Computed values

Within rVV10, TaGaSeCl4 (C2) is found to have a theoretical lowest direct band-gap energy E_dir of 1.923 eV.